Calculated properties

1. otherwise bare Si(001)-2×1 surface with rebonded SB-type steps, reaction H* + H* → H2(g) (recombinative desorption) at the two atoms of the upper terrace's last dimer (Si-H and Si-H), 4.73 nm² surface cell: transition-state theory on HSE06-D3(BJ)//r2SCAN+rVV10 (remark: r2SCAN+rVV10 missed its lab check on barriers; the steps were kept buckled, though a level form with spins is lower in some methods) log10 of the rate constant of crossing the barrier in s⁻¹ (400 °C) -3.9, log10 of the rate constant of crossing the barrier in s⁻¹ (600 °C) 0.1, log10 of the rate constant of crossing the barrier in s⁻¹ (800 °C) 2.7, log10 of the rate constant of crossing the barrier in s⁻¹ (1000 °C) 4.4
2. H-covered Si(001)-2×1, with its top two layers of Ge, reaction H* + H* → H2(g) (recombinative desorption) at the two atoms of one dimer (Ge-H and Ge-H), 2.36 nm² surface cell: transition-state theory on rev-vdW-DF2//r2SCAN+rVV10 (remark: r2SCAN+rVV10 missed its lab check on barriers; a higher saddle may lie on the way; a lower path may exist; other bonds change too; the surface rearranged as it relaxed) log10 of the rate constant of crossing the barrier in s⁻¹ (400 °C) -0.7, log10 of the rate constant of crossing the barrier in s⁻¹ (600 °C) 2.6, log10 of the rate constant of crossing the barrier in s⁻¹ (800 °C) 4.7, log10 of the rate constant of crossing the barrier in s⁻¹ (1000 °C) 6.2
3. α-cristobalite SiO2(101) with 4.9 single silanols per nm², reaction O-H* + ZrCl4 → O-ZrCl3* + HCl (first ligand exchange), 1.63 nm² cell: transition-state theory on ωB97M-V//r2SCAN+rVV10 (remark: r2SCAN+rVV10 missed its lab check on barriers; a lower path may exist; the saddle may be that of another motion) log10 of the rate constant of crossing the barrier in s⁻¹ (from the adsorbed state, 100 °C) 6.4, log10 of the rate constant of crossing the barrier in s⁻¹ (from the adsorbed state, 200 °C) 8.0, log10 of the rate constant of crossing the barrier in s⁻¹ (from the adsorbed state, 300 °C) 9.1, log10 of the rate constant of crossing the barrier in s⁻¹ (from the adsorbed state, 400 °C) 9.8